First-principles data

r2SCAN and HSE06 run on BaBiRuO6 [No. 149] (remark: signs depend on the cell's orientation) finished: piezoelectric tensor component e14 = 0.04 C/m2, piezoelectric tensor component e22 = 0.35 C/m2
r2SCAN run on KNaTeO3·3H2O [No. 159] (remark: signs depend on the cell's orientation) finished: piezoelectric tensor component e11 = 0.07 C/m2, piezoelectric tensor component e15 = 0.18 C/m2, piezoelectric tensor component e31 = 0.01 C/m2, piezoelectric tensor component e33 = 0.35 C/m2
r2SCAN+rVV10 and r2SCAN run on GaAlSb2 [No. 115] (remark: signs depend on the cell's orientation) finished: piezoelectric tensor component e15 = 0.15 C/m2, piezoelectric tensor component e31 = 0.14 C/m2
r2SCAN run on SrAg2GeSeS3 [P1] (remark: signs depend on the cell's orientation) finished: piezoelectric tensor component e31 = -0.10 C/m2, piezoelectric tensor component e32 = -0.01 C/m2, piezoelectric tensor component e33 = 0.36 C/m2, piezoelectric tensor component e34 = 0.08 C/m2, piezoelectric tensor component e35 = -0.01 C/m2, piezoelectric tensor component e36 = -0.12 C/m2
r2SCAN+rVV10 and r2SCAN run on MgGa2Te2Se2 [No. 5] (remark: signs depend on the cell's orientation) finished: piezoelectric tensor component e14 = 0.02 C/m2, piezoelectric tensor component e16 = -0.11 C/m2, piezoelectric tensor component e21 = -0.18 C/m2, piezoelectric tensor component e22 = 0.02 C/m2, piezoelectric tensor component e23 = 0.11 C/m2, piezoelectric tensor component e25 = -0.01 C/m2
r2SCAN run on MgZn2S3 [Cmc21] (remark: signs depend on the cell's orientation) finished: piezoelectric tensor component e15 = 0.15 C/m2, piezoelectric tensor component e24 = 0.14 C/m2, piezoelectric tensor component e31 = 0.19 C/m2, piezoelectric tensor component e32 = 0.20 C/m2, piezoelectric tensor component e33 = -0.35 C/m2
r2SCAN run on AuGeAs [C2] (remark: signs depend on the cell's orientation) finished: piezoelectric tensor component e34 = 0.17 C/m2, piezoelectric tensor component e36 = -0.22 C/m2
r2SCAN run on Ba5(BO3)3(CN) [No. 20] (remark: signs depend on the cell's orientation) finished: piezoelectric tensor component e14 = 0.07 C/m2, piezoelectric tensor component e25 = 0.30 C/m2, piezoelectric tensor component e36 = -0.09 C/m2